- Cr1 Se6 Ta2 [C2/m, No. 12], nanosheet, 1 ML: rVV10 DOS within ~0.2 eV of E_F 0.358 states/eV per atom, spin polarization P close to the Fermi level -39.20 %, highest spin moment of any atom 2.532 Bohr magnetons
- Sc4 Y1 [I4/m, No. 87]: DFT (r2SCAN) DOS within ~0.2 eV of E_F 1.862 states/eV per atom
- C3 Nb2 Ti1(010) [C2/m, No. 12], 4.7-Å-thick slab: WC DOS within ~0.2 eV of E_F 0.552 states/eV per atom
- V2Ni13 [P-1], (100) surface, 8.5 Å film: DFT (LDA) DOS within ~0.2 eV of E_F 1.388 states/eV per atom
- HfPt2Cu, (100) film, about 8 Å thick ({110} on the underlying tetragonal axes): DFT (PBEsol) DOS within ~0.2 eV of E_F 0.848 states/eV per atom
- Pd12 W1(001) [Im-3, No. 204], 7.3-Å-thick slab: DFT (r2SCAN) DOS within ~0.2 eV of E_F 0.991 states/eV per atom
- Y1 Zn3, (001)-oriented film, ≈10-Å-thick layer: DFT (r2SCAN) DOS within ~0.2 eV of E_F 0.614 states/eV per atom
- Ca2 Ga3 Ni2(100) [C2/m, No. 12], 8.9-Å-thick slab: SG4 DOS within ~0.2 eV of E_F 0.666 states/eV per atom
- Al1 Au2 Pd3(010) [Cmmm, No. 65], 18.6-Å-thick slab: OFR2 DOS within ~0.2 eV of E_F 0.300 states/eV per atom
- Ti3Mo2 [R-3m], (0001) surface, 9.1 Å film: DFT (r2SCAN) DOS within ~0.2 eV of E_F 1.271 states/eV per atom
- Al1 In2(001) [C2/c, No. 15], 8.9-Å-thick slab: hybrid DFT (HSE06) (remark: doubtful) DOS within ~0.2 eV of E_F 0.358 states/eV per atom
- Ti5Se4 [I4/m], (101) surface, 12.9 Å film: hybrid DFT (HSE06) DOS within ~0.2 eV of E_F 0.527 states/eV per atom